{"compound": "AlRhO3", "space_group": "R-3", "system": "no spin", "method": "r2SCAN+U", "enthalpy of formation [eV per atom]": -2.1}
{"compound": "ZrAl2N3", "space_group": "Cmc21, no. 36", "method": "r2SCAN", "enthalpy of formation [eV per atom]": -1.5}
{"compound": "VZr2SrN5", "space_group": "P21/c, no. 14", "method": "r2SCAN+rVV10", "enthalpy of formation [eV per atom]": -1.6}
{"compound": "Cr2SnBi4", "space_group": "P-3m1", "method": "r2SCAN+rVV10", "enthalpy of formation [eV per atom]": 0.1}
{"compound": "BeSi2O5", "space_group": "Aem2, no. 39", "method": "r2SCAN+rVV10", "enthalpy of formation [eV per atom]": -3.0}
{"compound": "IrNiBa2O6", "space_group": "Fm-3m, no. 225", "method": "r2SCAN+U", "enthalpy of formation [eV per atom]": -2.0}
{"compound": "SnSi6", "space_group": "P-3m1, no. 164", "method": "r2SCAN", "enthalpy of formation [eV per atom]": 0.0}
{"compound": "Rh(BF4)F2", "space_group": "I4/mcm", "method": "r2SCAN", "enthalpy of formation [eV per atom]": -2.2}
{"compound": "MoSc2O5", "space_group": "P-1, no. 2", "method": "r2SCAN", "enthalpy of formation [eV per atom]": -3.1}
{"compound": "Ti3SrNa2Se6", "space_group": "C2/m, no. 12", "method": "revTPSS", "enthalpy of formation [eV per atom]": -1.3}
{"compound": "Al3Au2Si5", "space_group": "C2/c, no. 15", "method": "r2SCAN", "enthalpy of formation [eV per atom]": -0.2}
{"compound": "W5SrSi3", "space_group": "Pmm2, no. 25", "method": "r2SCAN", "enthalpy of formation [eV per atom]": -0.2}